Computed values

crystal & system & theory & remark & result \\
\hline
reaction of surface-bound Mo(NH)F with one hydrogen adatom that leaves Mo(NH) and HF adsorbed on the Mo/N-terminated (001) face of beta-phase Mo$_2$N & - & r2SCAN+rVV10//rev-vdW-DF2 & this method puts whole depositions too far uphill; the program warned about an electronic state & ΔE$_r$ (each adsorbed species calculated separately) 2.68 eV \\
a-MoO$_3$ surface (4.1 OH nm⁻²) representing the native oxide of molybdenum & reaction Ru(dmpd)2 → C14H21Ru* + H* (by C-H scission; Ru(dmpd)2 = bis(2,4-dimethylpentadienyl)ruthenium), 1.46 nm² cell & rev-vdW-DF2//r2SCAN+rVV10 & not checked against measurements; one patch of a glass that a learned potential made & E(adsorbed products) − E(separated reactants) 0.06 eV \\